compound & system & theory & remark & sphere-projected s population difference for the same atom (defective minus defect-free) \\
\hline
a-InGaZnO (In:Ga:Zn = 1:1:2) & In atom (with a share of the trapped electrons; neighbours O at 2.05, 2.12, 2.22 and 2.36 Å; nearest metal In at 2.74 Å; 2.78 Å from the defect) at interstitial H (charge -1; as a hydroxyl; nearest metals Ga at 2.4 Å, In at 2.7 Å, In at 2.8 Å, Zn at 3.0 Å and In at 3.0 Å) & r2SCAN & a learned potential made the glass; it may ionize in a larger cell; metals trap two of the electrons, and in HSE06 such forms are almost never as stable as charge +1; includes a lasting rearrangement of the glass & 0.12 \\
amorphous InGaZnO4 & In atom (with a share of the trapped electrons; neighbours O at 2.19, 2.45 and 2.45 Å; nearest metal Ga at 2.81 Å; 2.55 Å from the defect) at an O vacancy holding one H (charge -1; as H on metal; the missing O was bonded to 1 Ga and 2 Zn; nearest metals Ga at 1.8 Å, Zn at 2.1 Å, In at 2.5 Å, Zn at 3.0 Å and Zn at 3.4 Å) & r2SCAN & a learned potential made the glass; metals trap two of the electrons, and in HSE06 such forms are almost never as stable as charge +1; includes a lasting rearrangement of the glass & 0.39 \\
amorphous In-Ga oxide (In:Ga = 1:1) & In atom (with a share of the trapped electrons; neighbours O at 2.10, 2.15, 2.19 and 2.30 Å; nearest metal In at 2.91 Å; 2.0 Å from the defect) at an O vacancy holding one H (charge -1; as H on metal; the missing O was bonded to 3 In and 1 Ga; nearest metals In at 2.0 Å, Ga at 2.1 Å, In at 2.2 Å, In at 2.4 Å and Ga at 3.2 Å) & r2SCAN & a learned potential made the glass; it may ionize in a larger cell; metals trap two of the electrons, and in HSE06 such forms are almost never as stable as charge +1 & 0.15 \\
a-InGaZnO (In:Ga:Zn = 2:1:2) & In atom (with a share of the trapped electrons; neighbours O at 2.11, 2.14, 2.18, 2.22 and 2.43 Å; nearest metal In at 2.79 Å; 3.56 Å from the defect) at an O vacancy holding one H (charge -1; as H on metal; the missing O was bonded to 1 In, 1 Ga and 1 Zn; nearest metals Ga at 1.9 Å, Zn at 1.9 Å, In at 2.2 Å, In at 3.5 Å and Ga at 3.5 Å) & r2SCAN & a learned potential made the glass; it may ionize in a larger cell; metals trap two of the electrons, and in HSE06 such forms are almost never as stable as charge +1 & 0.05 \\